Computed values

According to LDA, V₂Sr₂BaO₈ (R3m) (remark: doubtful: it includes the strain energy of another functional's geometry) has an enthalpy of mixing ΔH_mix from the R3̄m end members Ba₃V₂O₈ and Sr₃V₂O₈ of 18.35 meV per atom.